First-principles data

MACE-MPA-0 (machine-learned potential) gives In$_2$Ga$_2$SeTe$_3$ [Fmm2, no. 42] a formation energy per atom of -0.37 eV/atom.